zinc blende CdS (space group No. 216), +1.5% [001]/[110] shear strain | PBE+D3 | energy difference ΔE with respect to the unstrained lattice: 0.457 meV per atom | stress in shear: 0.369 GPa
NiMo2TiSi4 (space group No. 6), uniaxial strain ε = -1% along [100] | SevenNet-0 (machine-learned potential) (remark: doubtful: it relaxed to a cell whose proportions differ from the given one's by over 8%) | energy difference ΔE with respect to the unstrained lattice: 0.499 meV per atom | uniaxial tensile stress (negative in compression): -1.189 GPa
ZrHfO4 (space group No. 115), ε_biax = -0.5% in the (001) plane | DFT (PBE) | energy difference ΔE with respect to the unstrained lattice: 1.117 meV per atom | average in-plane normal stress (+ tensile, − compressive): -2.784 GPa
GaIn3Te3Se (space group No. 71), uniaxial strain ε = +1.6% along [100] | r2SCAN meta-GGA (remark: doubtful) | energy difference ΔE with respect to the unstrained lattice: 1.793 meV per atom
GeSiO4 (space group No. 5), uniaxial strain ε = -4.5% along [001] | MACE-MPA-0 (machine-learned potential) | energy difference ΔE with respect to the unstrained lattice: 4.795 meV per atom | uniaxial tensile stress (negative in compression): -2.179 GPa
Ge3Si3N8 (space group No. 6), ε_biax = +0.8% in the (010) plane | DFT (PBEsol) | energy difference ΔE with respect to the unstrained lattice: 2.035 meV per atom | average in-plane normal stress (+ tensile, − compressive): 3.745 GPa
tetragonal TiPbO3 (space group No. 99), ε_biax = -2% in the (001) plane | DFT (PBE) | energy difference ΔE with respect to the unstrained lattice: 6.025 meV per atom | average in-plane normal stress (+ tensile, − compressive): -3.464 GPa
W4Se7S (space group Cm), -1% biaxial strain in the (001) plane | PET-OMAD-S+D3(BJ) (machine-learned potential) | energy difference ΔE with respect to the unstrained lattice: 1.873 meV per atom | average in-plane normal stress (+ tensile, − compressive): -1.714 GPa
NbMoN2 (space group Imm2), +1.5% biaxial strain in the (001) plane | MACE-MPA-0 (machine-learned potential) | energy difference ΔE with respect to the unstrained lattice: 9.718 meV per atom | average in-plane normal stress (+ tensile, − compressive): 9.700 GPa
NiAs-type MoN, +4.5% [1-100]/[11-20] shear strain | MACE-MPA-0 (machine-learned potential) | energy difference ΔE with respect to the unstrained lattice: 12.08 meV per atom | stress in shear: 8.590 GPa
Al3GaZnMgO8 (space group No. 160), ε_biax = -1.6% in the (0001) plane | PET-OMat-S (machine-learned potential) | energy difference ΔE with respect to the unstrained lattice: 6.505 meV per atom | average in-plane normal stress (+ tensile, − compressive): -6.619 GPa
Zn3SSe2 (space group Cmc21), -3% biaxial strain in the (100) plane | MACE-MPA-0 (machine-learned potential) | energy difference ΔE with respect to the unstrained lattice: 13.80 meV per atom | average in-plane normal stress (+ tensile, − compressive): -3.198 GPa
TaTi (space group No. 65), ε_biax = +3% in the (001) plane | EAM (force field) | energy difference ΔE with respect to the unstrained lattice: 23.62 meV per atom | average in-plane normal stress (+ tensile, − compressive): 6.686 GPa
SiSn (space group No. 51), ε_biax = -0.8% in the (001) plane | DFT (PBEsol) | energy difference ΔE with respect to the unstrained lattice: 1.278 meV per atom | average in-plane normal stress (+ tensile, − compressive): -0.862 GPa
Si2N2O (space group Cmc21), +3% biaxial strain in the (010) plane | DFT (PBE) (remark: doubtful) | energy difference ΔE with respect to the unstrained lattice: 23.09 meV per atom
Ti2ZrPb3O9 (space group No. 99), uniaxial strain ε = +1% along [110] | SevenNet-l3i5 (machine-learned potential) | energy difference ΔE with respect to the unstrained lattice: 0.509 meV per atom | uniaxial tensile stress (negative in compression): 1.066 GPa
TiLa2CaO6 (space group No. 14), uniaxial strain ε = +0.75% along [010] | DFT-LDA | energy difference ΔE with respect to the unstrained lattice: 0.345 meV per atom | uniaxial tensile stress (negative in compression): 1.128 GPa
GaInN2 (space group No. 115), +3.6% [110]/[001] shear strain | RPBE | energy difference ΔE with respect to the unstrained lattice: 5.631 meV per atom | stress in shear: 3.562 GPa
HfZr3O8 (space group I-42m), -0.75% biaxial strain in the (110) plane | PET-OMat-S (machine-learned potential) | energy difference ΔE with respect to the unstrained lattice: 1.130 meV per atom | average in-plane normal stress (+ tensile, − compressive): -2.100 GPa
SnSi4Ge5 (space group No. 8), (010) biaxial strain, ε_∥ = +3.6%, ε_⊥ = 0 | PET-OMat-S (machine-learned potential) | energy difference ΔE with respect to the unstrained lattice: 27.99 meV per atom | average in-plane normal stress (+ tensile, − compressive): 4.903 GPa
SiGe11 (space group No. 156), uniaxial strain ε = +0.75% along [11-20] | PET-OMat-S (machine-learned potential) | energy difference ΔE with respect to the unstrained lattice: 0.387 meV per atom | uniaxial tensile stress (negative in compression): 0.745 GPa
spinel In2CdO4, uniaxial strain ε = +0.5% along [110] | CHGNet 0.3.0 (machine-learned potential) | energy difference ΔE with respect to the unstrained lattice: 0.116 meV per atom | uniaxial tensile stress (negative in compression): 0.464 GPa
Ni5Fe3 (space group No. 25), ε_biax = +0.5% in the (001) plane | MEAM (force field) | energy difference ΔE with respect to the unstrained lattice: 0.515 meV per atom | average in-plane normal stress (+ tensile, − compressive): 1.449 GPa
Sn2NiCuAg4 (space group No. 6), ε_biax = -2.4% in the (010) plane | PET-OMat-S (machine-learned potential) | energy difference ΔE with respect to the unstrained lattice: 5.610 meV per atom | average in-plane normal stress (+ tensile, − compressive): -2.224 GPa
WZrB4 (space group No. 187), +1.8% [1-100]/[0001] shear strain | PET-MAD-S 1.6 (machine-learned potential) | energy difference ΔE with respect to the unstrained lattice: 1.814 meV per atom | stress in shear: 3.248 GPa
Ga5AlP4As2 (space group P3m1), -1.6% uniaxial strain along [11-20] | GFN1-xTB (tight binding) | energy difference ΔE with respect to the unstrained lattice: 1.284 meV per atom | uniaxial tensile stress (negative in compression): -1.146 GPa
wurtzite GaN, ε_biax = -3% in the (11-20) plane | GFN1-xTB (tight binding) | energy difference ΔE with respect to the unstrained lattice: 15.20 meV per atom | average in-plane normal stress (+ tensile, − compressive): -6.423 GPa
Ge2BiSbTe5 (space group No. 8), ε_biax = -1.5% in the (001) plane | r2SCAN meta-GGA | energy difference ΔE with respect to the unstrained lattice: 4.253 meV per atom | average in-plane normal stress (+ tensile, − compressive): -1.381 GPa
HgTe (space group F-43m), +4.5% shear strain between [110] and [001] | MACE-MPA-0 (machine-learned potential) | energy difference ΔE with respect to the unstrained lattice: 4.951 meV per atom | stress in shear: 0.960 GPa
PaNa3F8 (space group No. 139), uniaxial strain ε = -1.2% along [001] | SevenNet-l3i5 (machine-learned potential) | energy difference ΔE with respect to the unstrained lattice: 0.513 meV per atom | uniaxial tensile stress (negative in compression): -0.981 GPa
Sn3Sb2 (space group No. 224), ε_biax = -1% in the (001) plane | DFT (PBE) | energy difference ΔE with respect to the unstrained lattice: 0.260 meV per atom | average in-plane normal stress (+ tensile, − compressive): -0.144 GPa
TiHfY2O7 (space group No. 8), ε_biax = +0.5% in the (100) plane | PET-OMAD-S (machine-learned potential) | energy difference ΔE with respect to the unstrained lattice: 0.265 meV per atom | average in-plane normal stress (+ tensile, − compressive): 0.576 GPa